Simulation summary

formula	symmetry	case	method	remark	result
silicon carbide	F-43m, No. 216	P_C at the C core of the Lomer edge dislocation, Burgers vector 1/2⟨110⟩, line along ⟨110⟩, glide plane (001), core structure: 5/7 ring, one defect per 12.3 Å of line	HSE06 on r2SCAN geometries	not checked against measurements; the crystal between the cell's cores is strongly sheared	equilibrium charge state q at the dislocation core for E_F = E_VBM + E_g/2 1 e; lowest-formation-energy charge state in the bulk crystal, E_F at midgap 1 e
an extra Sn atom in hydrogenated amorphous carbon (a-C:H) with 36% H	-	Fermi level at mid-gap	r²SCAN	not checked against measurements; the glass is a bond-switching model; no lower charge was tried	thermodynamically stable charge state 0.00 e
extra Ca atom in amorphous phosphosilicate with eight Si per P	-	Fermi level at mid-gap	PBEsol on r2SCAN geometries	not checked against measurements; the glass is a bond-switching model; no lower charge was tried	thermodynamically stable charge state 0.00 e
silicon	Fd-3m, No. 227	manganese interstitial at the extrinsic Frank partial, Burgers vector 1/3⟨111⟩, line along ⟨110⟩, fault plane (111), core structure: 5/7 ring, with every atom fourfold, one defect per 15.4 Å of line	HSE06 on r2SCAN geometries	not checked against measurements	equilibrium charge state q at the dislocation core for E_F = E_VBM + E_g/2 1 e; lowest-formation-energy charge state in the bulk crystal, E_F at midgap 1 e; core-site defect level (+1/0) above bulk E_v 0.74 eV; Fermi level above the bulk VBM at which the defect in the bulk changes between charge states +2 and +1 0.40 eV; Fermi level above the bulk VBM at which the defect in the bulk changes between charge states +1 and 0 0.99 eV
Fe atom dissolved interstitially in amorphous HfO2	-	Fermi level at mid-gap	r2SCAN+rVV10 on r2SCAN geometries	not checked against measurements; a learned potential made the glass	thermodynamically stable charge state 2 e
W atom dissolved interstitially in amorphous In2O3	-	Fermi level at mid-gap	DD-PBE0 on r2SCAN geometries	not checked against measurements; a learned potential made the glass; the cell was lower at charge +4 and +5, which isn't counted	thermodynamically stable charge state 6 e
Mg atom dissolved interstitially in amorphous Ta3N5	-	Fermi level at mid-gap	r²SCAN	not checked against measurements; a learned potential made the glass	thermodynamically stable charge state 2 e
Ba atom dissolved interstitially in amorphous Si2N2O	-	Fermi level at mid-gap	r²SCAN	not checked against measurements; a learned potential made the glass; no lower charge was tried; the guest binds to a flaw of the glass in some cells	thermodynamically stable charge state 0.00 e
germanium	Fd-3m, No. 227	substitutional Pt on the Ge site at the 90° Shockley partial dislocation, Burgers vector 1/6⟨112⟩, line along ⟨110⟩, glide plane (111), core structure: glide set, with the single-period reconstruction, one defect per 16.1 Å of line	HSE06 on r2SCAN geometries	not checked against measurements; an electronic state is unsure	equilibrium charge state q at the dislocation core for E_F = E_VBM + E_g/2 0.00 e; lowest-formation-energy charge state in the bulk crystal, E_F at midgap 0.00 e; core-site defect level (0/-1) above bulk E_v 0.43 eV; Fermi level above the bulk VBM at which the defect in the bulk changes between charge states +1 and 0 0.08 eV; Fermi level above the bulk VBM at which the defect in the bulk changes between charge states 0 and -1 0.47 eV; Fermi level above the bulk VBM at which the defect in the bulk changes between charge states -1 and -2 0.67 eV
Sn interstitial in hydrogenated amorphous silicon (a-Si:H, 10 at.% H)	-	Fermi level at mid-gap	r2SCAN+rVV10 on r2SCAN geometries	not checked against measurements; a learned potential made the glass; no lower charge was tried	thermodynamically stable charge state 0.00 e
an extra Ta atom in amorphous Si2N2O	-	Fermi level at mid-gap	HSE06 on r2SCAN geometries	not checked against measurements; a learned potential made the glass; the guest binds to a flaw of the glass in some cells	thermodynamically stable charge state 1 e
K atom dissolved interstitially in amorphous Y2Si2O7	-	Fermi level at mid-gap	DD-PBE0 on r2SCAN geometries	not checked against measurements; a learned potential made the glass	thermodynamically stable charge state 1 e
extra Ti atom in organosilicate glass (SiCOH), CH2 bridge fraction 25%	-	Fermi level at mid-gap	DD-PBE0 on r2SCAN geometries	not checked against measurements; the glass is a bond-switching model	thermodynamically stable charge state 1 e
an extra Mg atom in amorphous Zn2SiO4	-	Fermi level at mid-gap	HSE06 on r2SCAN geometries	not checked against measurements; a learned potential made the glass	thermodynamically stable charge state 2 e
an extra Fe atom in amorphous InGaZnO4	-	Fermi level at mid-gap	r2SCAN+rVV10 on r2SCAN geometries	not checked against measurements; a learned potential made the glass	thermodynamically stable charge state 3 e
InP	F-43m	Bi on P's site at the In core of the 90° Shockley partial, Burgers vector 1/6⟨112⟩, line along ⟨110⟩, glide plane (111), core structure: glide set, with the double-period reconstruction, one defect per 16.7 Å of line	HSE06 on r2SCAN geometries	not checked against measurements	thermodynamically stable defect charge state at the core, E_F at 64% of the band gap above the VBM 2 e; thermodynamically stable defect charge state in bulk, E_F at 64% of the band gap above the VBM 0.00 e